Computed values

tetragonal K₄Li₄SeSTe₂ (space group I4mm)
functional: WC
energy of mixing from K2Li2SeTe and K2Li2STe in the P4mm structure: -0.040 meV/atom